compound & symmetry & case & functional & remark & result \\
\hline
amorphous In-Ga-Zn oxide (In:Ga:Zn = 5:1:3) & - & O atom (bonded to 2 In, 1 Ga and 1 Zn; 3.10 Å from the defect) at an O vacancy holding one H (charge -1; as H on metal; the missing O was bonded to 1 Ga and 2 Zn; nearest metals In at 1.6 Å, In at 1.8 Å, Zn at 1.9 Å, Zn at 3.5 Å and In at 3.6 Å) & HSE06 on r2SCAN geometries & such values missed their lab check; a learned potential made the glass; it may ionize in a larger cell; metals trap two of the electrons, and in HSE06 such forms are almost never as stable as charge +1 & nuclear quadrupole coupling constant C_Q of ¹⁷O 1.98 MHz \\
low-density amorphous structure of InGaZnO4 at 5.24 grams per cubic centimetre & - & O atom (of those within 4 Å) whose 1s level changes most at interstitial H (charge -1) & LAK ΔSCF on r2SCAN geometries & not checked against measurements; a learned potential made the glass; without the cell's charged background, about 0.2 eV higher per unit of positive charge; some sites aren't minima in HSE06; some sites include a lasting rearrangement of the glass; most sites probably have a lower form & mean O 1s core-level binding-energy shift over 32 sites (relative to the O mean in the defect-free film) -0.34 eV; ΔBE(O 1s) relative to the O mean in the defect-free film (min of 32 sites) -1.51 eV; maximum ΔE_B(O 1s) over 32 sites, referenced to the mean for O in the defect-free film 0.50 eV; O 1s core-level binding energy shift relative to the O average in the defect-free film, averaged over the 4 sites bonded to 2 Ga and 1 Zn -0.06 eV; O 1s core-level binding energy shift relative to the O average in the defect-free film, averaged over the 4 sites bonded to 1 Ga and 2 Zn -0.34 eV; O 1s core-level binding energy shift relative to the O average in the defect-free film, averaged over the 3 sites bonded to 1 In and 2 Ga 0.00 eV \\
(111) intrinsic stacking fault in a zinc-blende In0.5Al0.5P random alloy & - & without segregation & PBEsol on r2SCAN geometries & the same calculation in r2SCAN missed its lab check & SFE 11.9 mJ/m² \\
HCl on clean α-MoO3(010) & - & coverage 0.77 per nm², intact & r2SCAN+rVV10 & - & adsorption-induced deformation energy of the surface 0.02 eV; deformation energy of the adsorbate 0.00 eV; interaction energy (E_int) of the distorted fragments, adsorbate and surface -0.21 eV; nonlocal dispersion contribution to the adsorption energy -0.11 eV; ΔE_ZPE on adsorption 0.03 eV; maximum adsorbate vibrational wavenumber (harmonic approximation) 2913 1/cm \\
amorphous In-Ga-Zn oxide (In:Ga:Zn = 2:2:1) & - & Ga atom (bonded to 4 O at 1.84 to 1.88 Å), defect-free, quenched sample 6 & HSE06 on r2SCAN geometries & such values missed their lab check; a learned potential made the glass & NQCC C_Q for Ga-71 16.1 MHz \\
Zn(CH3)2 + SiH2Cl2 → Zn(CH3)Cl + SiH2ClCH3 ligand-exchange transition state in the gas phase & - & singlet path & ωB97X-D3(BJ) & - & forming Si–C bond length 2.23 Å; Mayer bond order of the developing silicon–carbon bond 0.60 \\
gas-phase TS connecting the reactants WCl5 and C6H5OH with the products W(OC6H5)Cl4 and HCl & - & doublet path; second reactant: a molecular model of a phenolic hydroxyl; surface modeled: an oxidised carbon mask, or a resist & ωB97X-D3(BJ) & - & magnitude of the imaginary vibrational frequency 851 1/cm; overall charge on the first reactant's atoms by Hirshfeld (stockholder) partitioning -0.08 e; excess of spin-up over spin-down electrons on the first reactant's atoms 1.00 \\
aqueous-phase NH3 attack cleaving the B–O linkage of a B(OH)2-OSi(OH)3 cluster representing borosilicate glass & - & 3 further explicit waters, etchant at 1 mol/L, associative path & ωB97M-V/C-PCM//B3LYP-D4 & this method missed its lab check & Gibbs energy of activation at 25 °C taken as the largest increase from the reactants or any preceding minimum 102.0 kJ/mol; log10 k (Eyring, per bond, k in s⁻¹, 25 °C, 1 M etchant) -5.1 \\
Be-doped monoclinic Hf0.5Zr0.5O2 (P21/c) with Be on 3.12% of cation sites and charge-compensating vacancies on 1.56% of O sites & - & clamped to the polar phase's (001) plane at 0% biaxial strain, in its own lowest orientation, one quasi-random Zr16Hf15BeO63 cell & r2SCAN+rVV10 & not checked against measurements & mean static relative permittivity at constant strain 18.3; zero-frequency out-of-plane permittivity, strain-clamped, with the long axis along the film normal and an in-plane twofold axis 15.4; tr(ε_∞)/3 4.69; minimum principal value of the static relative permittivity tensor at fixed strain 15.1; middle eigenvalue of the static dielectric tensor at fixed strain 19.7; highest principal static relative permittivity at constant strain 19.9 \\
ZrPtAl & #190 & r2SCAN structure & r2SCAN + Boltzmann transport with a constant mean free path & this method missed its lab check; so anisotropic that a polycrystal's value can lie far from the mean & 1/(e·abs(mean R_H)) at 295 K 0.930 ×10²² cm⁻³; ratio of Hall mobility to mean free path (in nm) at 295 K 2.83 cm²/(V s) \\
solid C8H24O12Si8 (SMILES C[Si]12O[Si]3(C)O[Si]4(C)O[Si](C)(O1)O[Si]1(C)O[Si](C)(O2)O[Si](C)(O3)O[Si](C)(O4)O1) & - & molecular crystal, space group R-3, 1 formula unit per primitive cell & rev-vdW-DF2 & this method missed its lab check on differences between like compounds & Δ_subE_ZPE -1.2 kJ/mol \\
gas-phase oxidative addition RhCp(CO) + H2O → RhHCp(OH)(CO) & - & - & PW6B95-D3(BJ)//ωB97X-D3(BJ) & the same calculation in ωB97M-V missed its lab check on activation energies & singlet TS enthalpy relative to isolated reactants (T = 298 K) 20.8 kJ/mol \\
BuSH adsorbed on α-cristobalite SiO2(101) with 4.9 single silanols per nm² & - & coverage 0.61 per nm², intact & HSE06-D3//r2SCAN+rVV10 & the same calculation in r2SCAN+rVV10 missed its lab check & adsorption energy E_ads (negative = exothermic) -0.78 eV \\
the aqueous conversion of [In(C4H13N3)(H2O)3]³⁺ (distorted octahedral, singlet, ligand bound by 3 amine N) to [In(C4H13N3)(H2O)4]³⁺ (capped trigonal prismatic, singlet, ligand bound by 3 amine N) & - & balanced by liquid water; ligand, in any protonation state: diethylenetriamine & r2SCAN-D4/SMD//B3LYP-D4 with no outer waters & not checked against measurements & standard free energy change ΔG° at 25 °C 12.0 kJ/mol \\
the aqueous oxidation of the Si-H bond of Si(SiH3)(PH2)(OH)-H (a cluster model of silicon with phosphorus) by HO2⁻ & - & 3 further explicit waters, etchant at 1 mol/L, multistep oxidation & DLPNO-CCSD(T)/CBS//B3LYP-D4 plus ωB97M-V/SMD solvation & this method missed its lab check & Gibbs energy of activation at 25 °C taken as the largest increase from the reactants or any preceding minimum 46.1 kJ/mol; log10 k (Eyring, per bond, k in s⁻¹, 25 °C, 1 M etchant) 4.7 \\
amorphous SiO2 with one OH group to six Si (modelled as Si36O75H6) & - & one HCl molecule, at one cell's bottleneck, in a ring of 10 Si and 10 O atoms, centred 0.68 Å from the nearest atom of the undisturbed glass, closest contact H to O 1.56 Å, at the transition state & r2SCAN+rVV10 & the glass is a bond-switching model; the top is approximate, as no saddle converged & net Bader charge on the molecule -0.01 e; molecular bond distance d_mol 1.335 Å; maximum displacement d_max of any glass atom 1.59 Å; ΔE_strain of the amorphous host 1.69 eV \\